We ran r2SCAN on V4Sc2O9 (space group #165) and found that its shear elastic modulus is 87 GPa and its Young's modulus (Y) is 229 GPa.